Within DFT-r2SCAN, an O atom (bonded to 1 In, 1 Ga and 2 Zn; 3.99 Å from the defect) at interstitial H (charge -1; as a hydroxyl; nearest metals Zn at 2.5 Å, In at 2.7 Å, Zn at 2.7 Å, Ga at 3.0 Å and Zn at 3.2 Å) in amorphous InGaZnO4 of low density (5.24 g/cm³) (remark: not checked against measurements; a learned potential made the glass; metals trap two of the electrons, and in HSE06 such forms are almost never as stable as charge +1; includes a lasting rearrangement of the glass; without the cell's charged background, about 0.2 eV higher per unit of positive charge; with the core hole its sign may differ) is found to have an initial-state O 1s core-level binding energy shift relative to the O average in the defect-free film of 0.14 eV and an initial-state oxygen 1s core-electron binding energy minus that of the same atom without the defect of -0.16 eV.
An O atom (bonded to 1 In, 1 Ga and 1 Zn; 1.72 Å from the defect) at interstitial H (charge -1; as a hydroxyl; nearest metals Zn at 2.4 Å, Zn at 2.6 Å, Zn at 2.6 Å, Ga at 2.7 Å and In at 2.7 Å) in amorphous phase of In-Ga-Zn-O with 1:1:4 cation stoichiometry was studied in DFT-r2SCAN (remark: not checked against measurements; a learned potential made the glass; the structure isn't a minimum in HSE06; it may ionize in a larger cell; metals trap two of the electrons, and in HSE06 such forms are almost never as stable as charge +1; without the cell's charged background, about 0.2 eV higher per unit of positive charge; with the core hole its sign may differ), where its initial-state O 1s core-level binding energy shift relative to the O average in the defect-free film equals 0.08 eV and its initial-state oxygen 1s core-electron binding energy minus that of the same atom without the defect equals 0.43 eV.
An O atom (bonded to 4 In; 2.88 Å from the defect) at an O vacancy holding one H (charge -1; as H on metal; the missing O was bonded to 4 In; nearest metals In at 2.2 Å, In at 2.2 Å, In at 2.2 Å, In at 2.3 Å and In at 3.6 Å) in amorphous phase of In-Ga-Zn-O with 10:1:1 cation stoichiometry was studied in DFT-r2SCAN (remark: not checked against measurements; a learned potential made the glass; it may ionize in a larger cell; metals trap two of the electrons, and in HSE06 such forms are almost never as stable as charge +1; without the cell's charged background, about 0.2 eV higher per unit of positive charge; with the core hole its sign may differ), where its initial-state O 1s core-level binding energy shift relative to the O average in the defect-free film equals 0.23 eV and its initial-state oxygen 1s core-electron binding energy minus that of the same atom without the defect equals 0.24 eV.
An O atom (bonded to 2 In and 2 Zn; 3.07 Å from the defect) at an O vacancy holding one H (charge -1; as H on metal; the missing O was bonded to 2 In and 2 Zn; nearest metals Zn at 1.9 Å, Zn at 2.0 Å, In at 2.2 Å, In at 2.4 Å and Zn at 3.3 Å) in a-InZnO (In:Zn = 1:2) was studied in DFT-r2SCAN (remark: not checked against measurements; a learned potential made the glass; it may ionize in a larger cell; metals trap two of the electrons, and in HSE06 such forms are almost never as stable as charge +1; without the cell's charged background, about 0.2 eV higher per unit of positive charge; with the core hole its sign may differ), where its initial-state O 1s core-level binding energy shift relative to the O average in the defect-free film equals 0.18 eV and its initial-state oxygen 1s core-electron binding energy minus that of the same atom without the defect equals 0.11 eV.